DFT results

Y<sub>3</sub>TaN<sub>4</sub> (Cmmm, No. 65); r2SCAN; maximum ρλ over the transport axes: 17.3 ×10⁻¹⁶ Ω m²
Sc<sub>3</sub>Cu (Immm, No. 71); r2SCAN; maximum ρλ over the transport axes: 17.2 ×10⁻¹⁶ Ω m²
Ca<sub>4</sub>Mg<sub>3</sub>Cu<sub>2</sub> (C2/m, No. 12); r2SCAN; maximum ρλ over the transport axes: 22.8 ×10⁻¹⁶ Ω m²
Ti8PdAg3 (P4/mmm); r2SCAN; maximum ρλ over the transport axes: 18.3 ×10⁻¹⁶ Ω m²
YScAl (P-62m, No. 189); r2SCAN; maximum ρλ over the transport axes: 117 ×10⁻¹⁶ Ω m²; spin polarization P of the electric current: 41 %
Sr3MgAl8 (R3m); r2SCAN; maximum ρλ over the transport axes: 16.3 ×10⁻¹⁶ Ω m²
Tl<sub>3</sub>InCr<sub>2</sub>Se<sub>6</sub> (C2/m, No. 12); r²SCAN+rVV10; maximum ρλ over the transport axes: 486 ×10⁻¹⁶ Ω m²; spin polarization P of the electric current: 47 %
Sr<sub>2</sub>Cu<sub>3</sub>Zn<sub>2</sub> (C2/m, No. 12); r2SCAN; maximum ρλ over the transport axes: 22.2 ×10⁻¹⁶ Ω m²